Simulation summary

Compound	System	Method	Remark	Result
alpha-quartz SiO₂	B-B pair (B_Si–B_Si), charge -1, spin 1/2, about C1 symmetry, nucleus: B with 4 O at 1.43 to 1.59 Å, part of the defect, 1.59 Å from the atom with the most spin	DD-PBE0 on HSE06 geometries	-	isotropic ¹¹B hyperfine coupling a -17.1 MHz; axial ¹¹B hyperfine coupling b (A∥ = a + 2b) 3.44 MHz; quadrupole coupling eQVzz/h of ¹¹B 1.23 MHz; net spin on the atom (in its Voronoi cell) -0.012 electrons
amorphous InGaZnO4 of low density (4.75 g/cm³)	24 Zn atoms, defect-free, quenched sample 7	r2SCAN with semicore states	such values missed their lab check; a learned potential made the glass	mean size of the quadrupole coupling C_Q of ⁶⁷Zn (over all) 28.0 MHz; mean size of the quadrupole coupling C_Q of ⁶⁷Zn (over the 3 bonded to 3 O) 53.7 MHz; mean size of the quadrupole coupling C_Q of ⁶⁷Zn (over the 21 bonded to 4 O) 24.4 MHz